Relaxed structures from a DFT study of Ge on In's site at the P core of the Lomer edge dislocation in InP (F-43m)

They can include metastable forms and reference structures, such as a clean host or a free molecule. Learned potentials proposed many of the starting structures, and made any amorphous part.

The defect in the dipole's cell (GeIn279P280, charge +1), relaxed in r2SCAN:
560
Lattice="20.6708 -20.9767 -2.0937 20.6722 20.9767 2.0832 0 0 16.707" pbc="T T T"
In 20.726 -18.727 -0.027
P 22.881 -17.265 0.008
P 18.727 -17.216 -0.002
In 21.264 -12.77 0.002
In 25.382 -12.824 -0.018
In 17.216 -12.664 -0.014
In 13.131 -12.447 -0.003
P 27.541 -11.364 -0.014
P 23.347 -11.266 -0.008
P 19.282 -11.208 -0.007
P 11.022 -11.097 -0.003
P 15.241 -11.113 -0.01
In 8.952 -6.918 -0.002
In 13.095 -6.92 -0.003
In 17.19 -6.834 -0.003
In 21.201 -6.741 -0.004
In 25.355 -6.737 -0.007
In 29.575 -6.658 -0.008
In 33.799 -6.654 -0.007
P 11.024 -5.538 -0.002
P 6.934 -5.433 -0.001
P 15.113 -5.437 -0.003
P 19.127 -5.23 -0.005
P 23.237 -5.226 -0.006
P 27.413 -5.177 -0.007
P 35.971 -5.176 -0.006
P 31.688 -5.064 -0.008
In 9.663 -1.226 -0.004
In 12.4 -1.23 -0.001
In 5.749 -0.853 0
In 16.323 -0.849 -0.004
In 20.477 -0.767 -0.005
In 1.599 -0.739 -0.037
In 24.685 -0.735 -0.006
In 34.398 -0.656 -0.007
In 38.684 -0.725 -0.046
In 28.965 -0.645 -0.007
P 20.241 -20.197 2.054
In 23.133 -15.776 2.095
In 19.005 -15.742 2.09
P 21.113 -14.254 2.084
P 25.287 -14.315 2.083
P 17.118 -14.086 2.083
In 19.296 -9.758 2.083
In 23.364 -9.761 2.082
In 27.543 -9.807 2.077
In 11.022 -9.692 2.085
In 15.223 -9.703 2.08
P 8.922 -8.324 2.086
P 13.127 -8.332 2.083
P 17.273 -8.259 2.083
P 25.451 -8.259 2.081
P 21.314 -8.225 2.082
P 29.616 -8.213 2.079
In 11.024 -4.13 2.087
In 7.068 -4.017 2.087
In 14.984 -4.02 2.086
In 18.899 -3.767 2.084
In 23.015 -3.74 2.083
In 27.258 -3.663 2.081
In 36.129 -3.653 2.073
In 31.681 -3.515 2.081
P 9.075 -2.576 2.085
P 12.975 -2.582 2.087
P 5.261 -2.274 2.088
P 16.791 -2.282 2.084
P 20.882 -2.222 2.084
P 25.046 -2.207 2.082
P 38.36 -2.183 2.062
P 29.361 -2.115 2.081
P 34.019 -2.119 2.082
In 8.522 2.008 2.091
In 13.546 2.005 2.086
In 4.24 2.181 2.1
In 17.834 2.181 2.084
In 22.012 2.214 2.083
In 37.276 2.25 2.089
In 26.102 2.252 2.083
In 29.916 2.76 2.08
In 33.466 2.761 2.086
P 11.026 3.209 2.086
P 6.472 3.611 2.09
P 15.587 3.612 2.085
P 19.856 3.718 2.084
P 23.986 3.768 2.083
P 27.81 4.072 2.081
P 35.576 4.072 2.083
P 31.692 4.475 2.082
In 8.94 8.005 2.083
In 13.099 8.008 2.085
In 17.319 8.173 2.084
In 21.454 8.203 2.083
In 25.507 8.332 2.082
In 29.582 8.532 2.081
P 11.018 9.604 2.085
P 15.16 9.629 2.085
P 19.368 9.716 2.085
P 23.432 9.777 2.083
P 27.482 9.882 2.082
In 25.528 14.149 2.084
In 17.359 14.238 2.084
In 21.519 14.234 2.083
P 19.481 15.752 2.085
P 23.589 15.756 2.085
P 21.822 18.805 4.144
In 20.709 -18.76 4.172
P 22.869 -17.264 4.171
P 18.729 -17.217 4.172
In 21.264 -12.771 4.172
In 25.401 -12.801 4.171
In 17.208 -12.647 4.173
In 13.128 -12.445 4.174
P 27.557 -11.351 4.17
P 23.349 -11.266 4.171
P 19.283 -11.206 4.173
P 11.019 -11.095 4.175
P 15.232 -11.102 4.173
In 8.952 -6.918 4.175
In 13.098 -6.925 4.173
In 17.19 -6.837 4.173
In 21.201 -6.744 4.171
In 25.356 -6.739 4.17
In 29.576 -6.659 4.17
In 33.806 -6.647 4.167
P 11.026 -5.542 4.174
P 6.934 -5.432 4.175
P 15.113 -5.439 4.174
P 19.127 -5.233 4.172
P 23.237 -5.229 4.171
P 27.414 -5.178 4.169
P 35.978 -5.164 4.165
P 31.689 -5.064 4.169
In 9.661 -1.228 4.174
In 12.399 -1.229 4.175
In 1.581 -0.754 4.173
In 5.741 -0.846 4.178
In 16.323 -0.849 4.173
In 20.476 -0.768 4.172
In 24.684 -0.735 4.171
In 38.709 -0.726 4.164
In 28.961 -0.647 4.17
In 34.411 -0.648 4.17
P 7.946 0.618 4.176
P 14.112 0.615 4.173
P 3.768 0.738 4.18
P 18.292 0.736 4.172
P 22.484 0.768 4.171
P 26.698 0.829 4.171
P 36.686 0.825 4.169
P 30.573 1.377 4.169
P 32.807 1.377 4.17
In 11.028 4.804 4.175
In 6.664 5.104 4.179
In 15.394 5.103 4.173
In 19.593 5.193 4.172
In 23.712 5.235 4.171
In 27.694 5.509 4.17
In 35.686 5.51 4.172
In 31.688 5.831 4.17
P 8.925 6.444 4.175
P 13.126 6.445 4.175
P 17.436 6.667 4.173
P 21.604 6.729 4.172
P 25.596 6.898 4.171
P 29.584 7.141 4.171
P 33.796 7.137 4.169
In 11.02 11.167 4.174
In 15.168 11.18 4.174
In 19.354 11.218 4.173
In 23.42 11.224 4.171
In 27.495 11.287 4.171
P 17.265 12.724 4.174
P 25.441 12.729 4.172
P 13.093 12.771 4.175
P 21.402 12.762 4.173
In 19.709 17.247 4.164
In 23.81 17.242 4.158
In 23.133 -15.776 6.248
P 23.583 15.775 6.249
P 20.241 -20.197 6.289
In 19.004 -15.742 6.253
P 21.113 -14.254 6.259
P 25.287 -14.315 6.258
P 17.118 -14.086 6.262
In 19.295 -9.758 6.262
In 23.364 -9.761 6.259
In 27.544 -9.806 6.264
In 11.02 -9.691 6.264
In 15.222 -9.702 6.266
P 8.92 -8.323 6.264
P 13.126 -8.331 6.265
P 17.272 -8.259 6.263
P 25.452 -8.259 6.26
P 21.314 -8.225 6.261
P 29.617 -8.212 6.26
In 11.026 -4.132 6.261
In 7.07 -4.017 6.263
In 14.984 -4.02 6.261
In 18.899 -3.767 6.259
In 23.015 -3.74 6.259
In 27.258 -3.664 6.258
In 36.128 -3.655 6.256
In 31.684 -3.512 6.257
P 9.077 -2.578 6.262
P 12.976 -2.581 6.262
P 5.263 -2.276 6.264
P 16.791 -2.282 6.261
P 20.882 -2.223 6.26
P 25.046 -2.208 6.259
P 38.349 -2.195 6.255
P 29.36 -2.115 6.258
P 34.02 -2.118 6.256
In 8.52 2.008 6.264
In 13.547 2.005 6.262
In 4.229 2.185 6.265
In 17.835 2.18 6.26
In 22.011 2.213 6.259
In 26.101 2.252 6.259
In 37.279 2.251 6.255
In 29.913 2.76 6.257
In 33.465 2.761 6.257
P 11.028 3.209 6.263
P 6.471 3.61 6.264
P 15.588 3.612 6.262
P 19.856 3.718 6.26
P 23.985 3.767 6.26
P 27.807 4.073 6.258
P 35.574 4.07 6.257
P 31.69 4.474 6.257
In 8.949 8.01 6.264
In 13.104 8.011 6.263
In 17.322 8.175 6.262
In 21.454 8.205 6.261
In 25.506 8.333 6.26
In 29.579 8.535 6.26
P 11.025 9.608 6.264
P 15.163 9.632 6.263
P 19.369 9.719 6.262
P 23.431 9.78 6.261
P 27.478 9.886 6.261
In 17.363 14.248 6.259
In 21.517 14.246 6.258
In 25.52 14.16 6.254
P 19.482 15.767 6.256
P 22.881 -17.265 8.335
P 18.727 -17.216 8.345
In 21.264 -12.77 8.341
In 13.13 -12.447 8.35
P 23.347 -11.266 8.35
In 17.189 -6.833 8.349
In 21.201 -6.741 8.347
In 25.356 -6.736 8.347
In 29.578 -6.656 8.347
In 33.806 -6.646 8.347
P 19.127 -5.23 8.349
P 23.237 -5.226 8.348
P 27.414 -5.176 8.347
P 35.978 -5.163 8.348
P 31.69 -5.062 8.346
In 16.323 -0.849 8.349
In 20.476 -0.768 8.348
In 24.684 -0.735 8.347
In 38.709 -0.726 8.348
In 28.961 -0.647 8.346
In 34.41 -0.648 8.343
P 14.112 0.615 8.35
P 18.292 0.736 8.348
P 22.484 0.768 8.348
P 26.698 0.829 8.347
P 36.686 0.825 8.341
P 30.573 1.377 8.346
P 32.807 1.377 8.344
In 6.664 5.104 8.35
In 15.394 5.103 8.35
In 19.592 5.192 8.349
In 23.712 5.234 8.348
In 27.694 5.508 8.347
In 35.687 5.509 8.342
In 31.689 5.83 8.345
P 17.436 6.667 8.35
P 21.604 6.728 8.348
P 25.596 6.898 8.347
P 29.585 7.139 8.347
P 33.796 7.136 8.345
In 19.354 11.223 8.349
In 23.419 11.23 8.348
In 27.489 11.295 8.348
P 25.435 12.743 8.347
P 21.401 12.77 8.348
In 19.706 17.246 8.349
In 23.822 17.224 8.348
P 21.837 18.774 8.348
In 20.726 -18.727 8.37
In 25.382 -12.823 8.358
In 17.216 -12.663 8.359
P 27.542 -11.364 8.354
P 19.282 -11.208 8.352
P 11.021 -11.096 8.352
P 15.241 -11.112 8.356
In 8.951 -6.917 8.352
In 13.094 -6.919 8.351
P 11.023 -5.538 8.352
P 6.933 -5.431 8.352
P 15.112 -5.437 8.35
In 9.661 -1.229 8.35
In 12.399 -1.23 8.351
In 1.581 -0.755 8.357
In 5.741 -0.846 8.351
P 7.947 0.618 8.351
P 3.767 0.738 8.35
In 11.028 4.804 8.351
P 8.925 6.444 8.352
P 13.127 6.444 8.351
In 11.023 11.17 8.353
In 15.17 11.184 8.351
P 17.267 12.731 8.35
P 13.096 12.777 8.351
In 19.026 -15.757 10.424
In 23.074 -15.821 10.432
P 21.106 -14.246 10.439
In 19.296 -9.752 10.436
In 23.362 -9.758 10.436
In 27.541 -9.805 10.437
In 11.021 -9.69 10.439
In 15.219 -9.696 10.438
P 8.921 -8.323 10.44
P 13.124 -8.327 10.439
P 17.272 -8.256 10.438
P 25.45 -8.258 10.436
P 21.314 -8.22 10.437
P 29.615 -8.213 10.435
In 11.023 -4.129 10.44
In 7.068 -4.016 10.44
In 14.983 -4.019 10.439
In 18.898 -3.765 10.437
In 23.014 -3.739 10.436
In 27.258 -3.663 10.435
In 36.129 -3.652 10.44
In 31.682 -3.514 10.434
P 9.074 -2.574 10.441
P 12.975 -2.581 10.439
P 5.261 -2.273 10.441
P 16.79 -2.281 10.438
P 20.882 -2.221 10.437
P 25.046 -2.207 10.436
P 38.36 -2.182 10.449
P 29.361 -2.114 10.435
P 34.02 -2.118 10.431
In 8.522 2.008 10.437
In 13.546 2.005 10.438
In 4.24 2.181 10.429
In 17.834 2.18 10.437
In 22.012 2.213 10.436
In 37.276 2.25 10.422
In 26.102 2.252 10.435
In 29.916 2.76 10.435
In 33.466 2.761 10.428
P 11.026 3.209 10.439
P 6.472 3.611 10.438
P 15.587 3.611 10.438
P 19.856 3.718 10.437
P 23.986 3.767 10.436
P 27.809 4.072 10.435
P 35.576 4.071 10.43
P 31.692 4.474 10.433
In 8.94 8.005 10.443
In 13.1 8.01 10.44
In 17.32 8.174 10.438
In 21.454 8.204 10.436
In 25.506 8.333 10.435
In 29.58 8.533 10.434
P 11.019 9.605 10.44
P 15.161 9.631 10.438
P 19.368 9.718 10.436
P 23.431 9.779 10.434
P 27.48 9.885 10.433
In 17.363 14.248 10.44
In 21.517 14.246 10.439
In 25.519 14.161 10.441
P 19.482 15.767 10.442
P 23.582 15.776 10.447
P 25.244 -14.35 10.452
P 17.131 -14.109 10.455
P 20.279 -20.109 10.571
Ge 20.624 -18.757 12.525
P 22.675 -17.378 12.525
P 18.818 -17.299 12.525
In 21.261 -12.762 12.525
In 25.383 -12.818 12.524
In 17.209 -12.647 12.526
In 13.129 -12.446 12.527
P 27.541 -11.362 12.523
P 23.347 -11.263 12.524
P 19.28 -11.201 12.526
P 11.021 -11.096 12.528
P 15.234 -11.103 12.526
In 8.952 -6.917 12.529
In 13.095 -6.919 12.527
In 17.19 -6.833 12.526
In 21.2 -6.74 12.525
In 25.354 -6.736 12.524
In 29.575 -6.657 12.523
In 33.798 -6.654 12.521
P 11.024 -5.538 12.528
P 6.934 -5.433 12.528
P 15.113 -5.437 12.527
P 19.126 -5.229 12.526
P 23.237 -5.226 12.525
P 27.413 -5.176 12.523
P 35.971 -5.176 12.519
P 31.687 -5.064 12.522
In 9.663 -1.226 12.53
In 12.4 -1.23 12.527
In 5.749 -0.852 12.529
In 16.323 -0.848 12.527
In 20.477 -0.767 12.525
In 24.685 -0.734 12.524
In 34.399 -0.656 12.52
In 28.965 -0.645 12.523
P 7.944 0.618 12.524
P 14.111 0.616 12.527
P 3.775 0.735 12.518
P 18.292 0.737 12.526
P 22.485 0.768 12.525
P 26.701 0.829 12.524
P 36.68 0.832 12.514
P 30.582 1.377 12.524
P 32.817 1.381 12.521
In 11.018 4.802 12.53
In 6.641 5.094 12.533
In 15.39 5.103 12.527
In 19.592 5.193 12.525
In 23.713 5.234 12.524
In 27.696 5.509 12.523
In 35.687 5.506 12.516
In 31.692 5.829 12.522
P 8.907 6.436 12.531
P 13.12 6.442 12.527
P 17.434 6.666 12.526
P 21.604 6.728 12.524
P 25.597 6.898 12.523
P 29.588 7.138 12.523
P 33.801 7.135 12.522
In 11.019 11.167 12.528
In 15.167 11.179 12.527
In 19.353 11.218 12.525
In 23.419 11.224 12.523
In 27.495 11.287 12.523
P 17.264 12.724 12.525
P 25.44 12.729 12.522
P 13.092 12.771 12.526
P 21.401 12.762 12.523
In 19.708 17.247 12.534
In 23.81 17.242 12.538
In 1.6 -0.739 12.568
In 38.686 -0.724 12.557
P 21.822 18.805 12.553
P 20.278 -20.109 14.48
In 19.027 -15.757 14.626
In 23.074 -15.821 14.618
P 25.244 -14.35 14.596
P 21.106 -14.246 14.611
P 17.131 -14.109 14.598
In 19.296 -9.753 14.616
In 23.362 -9.758 14.613
In 27.541 -9.806 14.61
In 11.021 -9.691 14.616
In 15.22 -9.696 14.615
P 8.921 -8.323 14.617
P 13.124 -8.327 14.616
P 17.272 -8.256 14.615
P 25.45 -8.258 14.612
P 21.314 -8.22 14.613
P 29.615 -8.213 14.61
In 11.025 -4.129 14.617
In 7.071 -4.019 14.617
In 14.984 -4.019 14.616
In 18.899 -3.765 14.614
In 23.014 -3.739 14.613
In 27.257 -3.663 14.612
In 36.106 -3.675 14.61
In 31.676 -3.517 14.611
P 9.075 -2.576 14.616
P 12.976 -2.58 14.617
P 5.262 -2.276 14.618
P 16.791 -2.281 14.615
P 20.882 -2.221 14.614
P 25.045 -2.207 14.613
P 38.342 -2.223 14.609
P 29.359 -2.115 14.611
P 34.014 -2.12 14.61
In 8.479 2.007 14.618
In 13.538 2.005 14.615
In 4.155 2.153 14.619
In 17.833 2.181 14.614
In 22.015 2.214 14.613
In 37.281 2.22 14.609
In 26.109 2.253 14.613
In 29.93 2.766 14.611
In 33.492 2.758 14.611
P 11.005 3.207 14.616
P 6.401 3.6 14.618
P 15.582 3.611 14.615
P 19.856 3.718 14.614
P 23.99 3.767 14.613
P 27.819 4.073 14.611
P 35.612 4.072 14.61
P 31.717 4.473 14.611
In 8.938 8.005 14.616
In 13.097 8.008 14.616
In 17.319 8.173 14.614
In 21.454 8.203 14.613
In 25.507 8.332 14.612
In 29.581 8.533 14.611
P 11.016 9.603 14.616
P 15.159 9.629 14.615
P 19.368 9.716 14.613
P 23.432 9.777 14.612
P 27.481 9.883 14.612
In 25.527 14.149 14.61
In 17.359 14.238 14.615
In 21.519 14.234 14.613
P 19.481 15.752 14.613
P 23.588 15.757 14.611
P 7.944 0.618 16.711
P 14.111 0.616 16.703
P 3.775 0.735 16.72
P 18.292 0.736 16.702
P 22.485 0.768 16.702
P 26.701 0.829 16.702
P 36.679 0.832 16.704
P 30.582 1.377 16.698
P 32.817 1.382 16.7
In 11.017 4.802 16.703
In 6.641 5.094 16.702
In 15.389 5.103 16.703
In 19.592 5.192 16.702
In 23.713 5.234 16.701
In 27.696 5.508 16.7
In 35.688 5.506 16.704
In 31.693 5.828 16.7
P 8.907 6.436 16.702
P 13.119 6.442 16.704
P 17.433 6.665 16.703
P 21.604 6.727 16.702
P 25.598 6.897 16.7
P 29.589 7.137 16.699
P 33.801 7.135 16.698
In 11.018 11.166 16.704
In 15.165 11.178 16.703
In 19.353 11.215 16.702
In 23.421 11.223 16.701
In 27.495 11.287 16.7
P 17.263 12.721 16.703
P 25.441 12.73 16.7
P 13.091 12.77 16.704
P 21.402 12.759 16.702
In 19.71 17.226 16.702
In 23.832 17.209 16.702
P 21.842 18.754 16.702
